montroydite (HgO) (space group Pnma) by PET-OMAD-S+D3(BJ) (machine-learned potential) (remark: without LO-TO splitting) → highest zone-center phonon frequency 576 cm-1
LiAgO (lithium silver oxide) (space group F-43m) by r2SCAN meta-GGA (remark: without LO-TO splitting) → highest zone-center phonon frequency 249 cm-1